Relaxed structures from a DFT study of Ru at the Σ3 (112)[1-10] symmetric tilt grain boundary in fcc Ir

They can include metastable forms and reference structures, such as a clean host or a free molecule. Learned potentials proposed many of the starting structures, and made any amorphous part.

A slab (Ir127Ru), relaxed in r2SCAN with the first 16 atoms held:
128
Lattice="5.4376 6.6597 0 -5.4376 6.6597 0 0 0 37.24" pbc="T T F"
Ir -2.042 2.775 17.245
Ir 0.677 2.776 17.245
Ir -2.042 9.435 17.245
Ir 0.677 9.435 17.245
Ir -3.402 4.942 18.081
Ir -0.683 4.942 18.081
Ir 2.036 4.942 18.081
Ir -0.683 11.602 18.081
Ir -0.683 1.612 19.157
Ir -3.402 8.273 19.157
Ir -0.683 8.272 19.157
Ir 2.036 8.272 19.157
Ir -4.761 6.105 19.993
Ir -2.042 6.105 19.993
Ir 0.677 6.106 19.993
Ir 3.396 6.105 19.993
Ir -2.045 5.099 6.495
Ir 0.674 5.098 6.495
Ir 3.393 5.099 6.495
Ir 0.674 11.758 6.495
Ir -3.404 7.229 7.211
Ir -0.685 7.229 7.211
Ir 2.034 7.229 7.211
Ir 4.752 7.229 7.211
Ir -2.045 2.769 7.836
Ir 0.674 2.769 7.836
Ir -2.045 9.428 7.836
Ir 0.674 9.428 7.836
Ir -3.405 4.985 8.716
Ir -0.686 4.985 8.716
Ir 2.032 4.985 8.716
Ir -0.686 11.645 8.716
Ir -4.764 7.242 9.528
Ir -2.045 7.242 9.528
Ir 0.674 7.242 9.528
Ir 3.392 7.242 9.528
Ir -0.685 2.787 10.232
Ir 2.034 2.787 10.232
Ir -0.685 9.447 10.232
Ir 2.034 9.447 10.232
Ir -2.044 4.992 11.042
Ir 0.675 4.992 11.042
Ir 3.394 4.992 11.042
Ir 0.675 11.652 11.042
Ir -3.403 7.212 11.854
Ir -0.684 7.212 11.854
Ir 2.035 7.212 11.854
Ir 4.753 7.211 11.854
Ir -2.043 2.788 12.585
Ir 0.676 2.788 12.585
Ir -2.043 9.448 12.585
Ir 0.676 9.448 12.585
Ir -3.404 5.007 13.409
Ir -0.685 5.007 13.409
Ir 2.034 5.007 13.409
Ir -0.685 11.666 13.409
Ir -4.761 7.215 14.216
Ir -2.042 7.215 14.216
Ir 0.676 7.216 14.216
Ir 3.395 7.215 14.216
Ir -0.683 2.772 14.917
Ir 2.035 2.772 14.917
Ir -0.683 9.431 14.917
Ir 2.035 9.431 14.917
Ir -2.042 5.003 15.782
Ir 0.677 5.004 15.782
Ir 3.396 5.003 15.782
Ir 0.677 11.663 15.782
Ir -3.402 7.197 16.609
Ir -0.683 7.197 16.609
Ir 2.036 7.197 16.609
Ir 4.755 7.197 16.609
Ir -0.683 3.867 20.633
Ir 2.036 3.867 20.628
Ir -0.683 10.526 20.627
Ir 2.036 10.526 20.628
Ir 0.677 1.672 21.456
Ir -2.042 8.333 21.456
Ir 0.677 8.334 21.456
Ir 3.396 8.332 21.456
Ir -3.403 6.101 22.32
Ir -0.683 6.104 22.321
Ir 2.036 6.102 22.32
Ir 4.754 6.102 22.32
Ir -2.041 3.886 23.019
Ir 0.675 3.886 23.019
Ir -2.042 10.546 23.022
Ir 0.676 10.546 23.022
Ir -0.685 1.678 23.831
Ir -3.403 8.337 23.83
Ir -0.685 8.338 23.83
Ir 2.033 8.337 23.83
Ir -4.762 6.117 24.653
Ir -2.043 6.119 24.653
Ir 0.676 6.119 24.653
Ir 3.395 6.117 24.653
Ir -0.684 3.881 25.381
Ir 2.032 3.882 25.378
Ir -0.684 10.542 25.387
Ir 2.037 10.541 25.378
Ir 0.676 1.663 26.197
Ir -2.043 8.325 26.199
Ir 0.674 8.325 26.199
Ir 3.392 8.323 26.197
Ir -3.405 6.117 27.004
Ir -0.685 6.114 27.001
Ir 2.034 6.117 27.004
Ir 4.752 6.117 27.008
Ir -2.046 3.913 27.706
Ir 0.675 3.913 27.706
Ir -2.039 10.575 27.726
Ir 0.667 10.575 27.726
Ir -0.686 1.655 28.524
Ir -3.403 8.318 28.524
Ir -0.686 8.326 28.532
Ir 2.031 8.319 28.524
Ir -4.767 6.096 29.397
Ir -2.044 6.097 29.392
Ir 0.674 6.097 29.392
Ir 3.396 6.096 29.397
Ir -0.685 3.898 30.025
Ir 2.036 3.897 30.026
Ru -0.685 10.543 29.998
Ir 2.031 10.557 30.026
Ir 0.674 1.769 30.744
Ir -2.04 8.438 30.745
Ir 0.67 8.438 30.745
Ir 3.393 8.429 30.744

A slab (Ir127Ru), relaxed in r2SCAN with the first 16 atoms held:
128
Lattice="5.4376 6.6597 0 -5.4376 6.6597 0 0 0 37.24" pbc="T T F"
Ir -2.042 2.775 17.245
Ir 0.677 2.776 17.245
Ir -2.042 9.435 17.245
Ir 0.677 9.435 17.245
Ir -3.402 4.942 18.081
Ir -0.683 4.942 18.081
Ir 2.036 4.942 18.081
Ir -0.683 11.602 18.081
Ir -0.683 1.612 19.157
Ir -3.402 8.273 19.157
Ir -0.683 8.272 19.157
Ir 2.036 8.272 19.157
Ir -4.761 6.105 19.993
Ir -2.042 6.105 19.993
Ir 0.677 6.106 19.993
Ir 3.396 6.105 19.993
Ir -2.045 5.099 6.495
Ir 0.674 5.099 6.495
Ir 3.393 5.099 6.495
Ir 0.674 11.759 6.495
Ir -3.404 7.23 7.211
Ir -0.685 7.23 7.211
Ir 2.034 7.23 7.211
Ir 4.752 7.23 7.211
Ir -2.045 2.769 7.836
Ir 0.674 2.769 7.836
Ir -2.045 9.429 7.836
Ir 0.674 9.429 7.836
Ir -3.405 4.986 8.716
Ir -0.686 4.986 8.716
Ir 2.033 4.986 8.716
Ir -0.686 11.645 8.716
Ir -4.764 7.243 9.528
Ir -2.045 7.243 9.528
Ir 0.674 7.243 9.528
Ir 3.392 7.243 9.528
Ir -0.685 2.788 10.232
Ir 2.034 2.788 10.232
Ir -0.685 9.447 10.232
Ir 2.034 9.447 10.232
Ir -2.044 4.993 11.042
Ir 0.675 4.993 11.042
Ir 3.394 4.993 11.042
Ir 0.675 11.652 11.042
Ir -3.403 7.212 11.854
Ir -0.684 7.212 11.854
Ir 2.034 7.212 11.854
Ir 4.753 7.212 11.854
Ir -2.043 2.788 12.585
Ir 0.676 2.788 12.585
Ir -2.043 9.448 12.585
Ir 0.676 9.448 12.585
Ir -3.404 5.007 13.409
Ir -0.685 5.007 13.409
Ir 2.034 5.007 13.409
Ir -0.685 11.667 13.409
Ir -4.761 7.216 14.216
Ir -2.042 7.216 14.216
Ir 0.676 7.216 14.216
Ir 3.395 7.216 14.216
Ir -0.683 2.772 14.917
Ir 2.035 2.772 14.917
Ir -0.683 9.432 14.917
Ir 2.035 9.432 14.917
Ir -2.042 5.003 15.782
Ir 0.677 5.004 15.782
Ir 3.396 5.004 15.782
Ir 0.677 11.663 15.782
Ir -3.402 7.197 16.609
Ir -0.683 7.197 16.609
Ir 2.036 7.197 16.609
Ir 4.755 7.197 16.609
Ir -0.683 3.867 20.629
Ir 2.036 3.867 20.629
Ir -0.683 10.527 20.628
Ir 2.036 10.526 20.629
Ir 0.677 1.673 21.456
Ir -2.042 8.335 21.456
Ir 0.677 8.333 21.457
Ir 3.396 8.333 21.456
Ir -3.401 6.103 22.317
Ir -0.684 6.103 22.317
Ir 2.036 6.102 22.321
Ir 4.754 6.102 22.321
Ir -2.042 3.886 23.021
Ir 0.677 3.887 23.023
Ir -2.042 10.547 23.023
Ir 0.675 10.546 23.023
Ir -0.685 1.677 23.83
Ir -3.404 8.338 23.83
Ir -0.685 8.338 23.83
Ir 2.034 8.337 23.83
Ir -4.76 6.118 24.648
Ir -2.043 6.118 24.65
Ir 0.674 6.118 24.649
Ir 3.395 6.119 24.657
Ir -0.683 3.883 25.385
Ir 2.035 3.883 25.385
Ir -0.684 10.543 25.385
Ir 2.034 10.542 25.385
Ir 0.674 1.662 26.197
Ir -2.044 8.319 26.193
Ir 0.676 8.322 26.197
Ir 3.394 8.325 26.198
Ir -3.406 6.117 27.003
Ir -0.684 6.117 27.003
Ir 2.041 6.121 27.021
Ir 4.744 6.121 27.021
Ir -2.045 3.915 27.71
Ir 0.677 3.916 27.71
Ir -2.045 10.575 27.714
Ir 0.671 10.576 27.71
Ir -0.688 1.652 28.526
Ir -3.405 8.313 28.52
Ir -0.686 8.313 28.52
Ir 2.034 8.312 28.526
Ir -4.771 6.098 29.398
Ir -2.044 6.101 29.403
Ir 0.683 6.097 29.399
Ru 3.393 6.096 29.358
Ir -0.681 3.901 30.024
Ir 2.038 3.903 30.022
Ir -0.691 10.562 30.022
Ir 2.029 10.56 30.025
Ir 0.668 1.763 30.742
Ir -2.044 8.431 30.742
Ir 0.68 8.423 30.742
Ir 3.393 8.435 30.744
